ordered Sn0.1Si0.4Ge0.5 (space group Imm2, #44) | MACE-MPA-0 (machine-learned potential) | K_0: 68 GPa
aluminum tantalate (AlTaO4) (space group I-4m2, #119), biaxially strained by -1% in the (001) plane | r2SCAN | strain energy E_s: 3.065 meV/atom | mean in-plane stress (negative in compression): -3.936 GPa
AgNi2Sb (space group R-3m, #166), at 4.5 GPa | optB88-vdW | near-Fermi-level density of states (DOS, window half-width ≈ 0.2 eV): 0.559 states/eV per atom
SnSi2C3 (space group Imm2, #44) | PET-MAD-S 1.6 (machine-learned potential) (remark: without LO-TO splitting) | top zone-centre optical mode: 809 cm⁻¹
Tl2BiSbTe4 (space group C2/m, #12), +0.75% axial strain in the [100] direction | PBE | calculated min. direct gap: 0.284 eV
CoBiSb (space group P2_1/c, #14) | PBE | a: 6.686 Å | b-axis lattice constant: 6.548 Å | cell length c: 6.721 Å | ∠(a, c) of the conventional cell: 116.8 degrees
HgGeSe2 (space group Pmn2_1, #31), ε_biax = +2.4% in the (001) plane, all other strains zero | PBEsol | ⟨d_NN⟩: 2.492 Å | shortest Se nearest-neighbour distance: 2.417 Å | longest center-to-vertex distance in the Se coordination polyhedron: 3.165 Å
Cs3CdCl5 (space group I4/mcm) | PBEsol | mass per unit volume: 3.664 g/cm^3 | ⟨d_NN⟩: 2.901 Å | a: 9.079 Å | cell length c: 15.14 Å | avg. NN distance at the Cd site (4 neighbors): 2.450 Å
ordered Sn0.25Si0.75O2 (space group Cmmm, #65), [010]–[001] shear strain: +2.25% | rigid-ion Morse (force field) | strain energy E_s: 0.086 meV/atom | shear stress: 1.018 GPa
Sc2InAlO6 (space group P-6m2, #187) | SevenNet-0 (machine-learned potential) | single-crystal elastic constant C44: 77.55 GPa | Poisson's ratio (Hill): 0.328 | longitudinal wave velocity of the polycrystalline aggregate: 7.565 km/s | S-wave velocity of the polycrystalline material: 3.830 km/s | θ_D^el: 557.6 K
AlB7P8 (space group Pmm2, #25), at 1 GPa | rev-vdW-DF2 | mean atomic volume: 16.3 Å^3/atom
ZrNiSi2 (space group Pmn2_1, #31), biaxially strained by +1% in the (001) plane | PBEsol | near-Fermi-level density of states (DOS, window half-width ≈ 0.2 eV): 0.277 states/eV per atom | strain energy E_s: 2.590 meV/atom | mean in-plane stress (negative in compression): 3.062 GPa
RuPt (space group R-3m, #166), biaxially strained by +1% in the (0001) plane | TPSS | near-Fermi-level density of states (DOS, window half-width ≈ 0.2 eV): 1.404 states/eV per atom | average Fermi velocity: 4.414 10⁵ m/s | strain energy E_s: 5.290 meV/atom | mean in-plane stress (negative in compression): 5.946 GPa
SnZrO3 (space group R3m), +0.5% biaxial strain in the (0001) plane | r2SCAN | mean atomic volume: 14.8 Å^3/atom
B2 RuAl (space group Pm-3m) | CHGNet 0.3.0 (machine-learned potential) (remark: without LO-TO splitting) | top zone-centre optical mode: 164 cm⁻¹
ordered AlP0.25As0.75 (space group Amm2, #38), ε_biax = -2.4% in the (001) plane, all other strains zero | MACE-MPA-0 (machine-learned potential) | strain energy E_s: 16.18 meV/atom | mean in-plane stress (negative in compression): -4.972 GPa
monoclinic silver carbonate, -2.4% axial strain in the [010] direction | PBEsol | CBM effective mass: 0.84 m₀
Cd3SiO5 (space group P4/nmm), +1% biaxial strain in the (001) plane, other dimensions held | PBEsol (remark: doubtful) | m_h* (harmonic average over directions): 1.163 m₀
Sn2ZrNbO6 (space group Pmm2, #25) | optB88-vdW | mean atomic volume: 14.4 Å^3/atom
titanium trichloride (TiCl3), atomically thin sheet | PBEsol | WF: 5.10 eV
Ga4Al2N5P (space group P3m1, #156) | MACE-MPA-0 (machine-learned potential) (remark: without LO-TO splitting) | top zone-centre optical mode: 682 cm⁻¹
SnTiS2Se2 (space group P3m1, #156), biaxially strained by -0.5% in the (0001) plane | B3LYP (remark: doubtful: the step to a band edge, which was taken from another method's bands, may not hold here) | calculated energy band gap: 1.23 eV
B3NP2 (space group Imm2, #44), biaxially strained by +1% in the (100) plane | GFN1-xTB (tight binding) (remark: doubtful) | CBM effective mass: 0.70 m₀
YTi3N4 (space group Pm-3m, #221) | PET-OMat-S (machine-learned potential) | K_0: 228 GPa
HfNb3Si3Ge (space group Pm, #6) | PBE | mean atomic volume: 16.2 Å^3/atom
CaTl2Si2 (space group P4mm, #99), biaxially strained by +1% in the (110) plane | revPBE+D3(BJ) (remark: doubtful) | near-Fermi-level density of states (DOS, window half-width ≈ 0.2 eV): 0.252 states/eV per atom
Pb6HgZnS8 (space group P2/m, #10), cell parameters taken from Pb6HgZnSe8 | r2SCAN | calculated min. direct gap: 1.263 eV
aluminum sulfide (Al2S3) (space group R-3, #148), cell parameters taken from Cr2S3 | B3LYP | calculated energy band gap: 3.27 eV; vs experimental value: unstrained Al2S3 (wurtzite): band gap = 4.1 eV (298 K)
double perovskite LiBa2ReO6 | r2SCAN | ΔH_f: -2.59 eV/atom
CoNiCu2 (space group Imm2, #44) | PBEsol | magnetization M: 0.50 μ_B/atom
NaLaVO4 (space group I4mm), spins ferromagnetic | revPBE | ΔH_f: -2.45 eV/atom
KLaHf2O6 (space group Amm2, #38) | LDA (remark: doubtful: it includes the strain energy of another functional's geometry) | ΔH_f: -3.69 eV/atom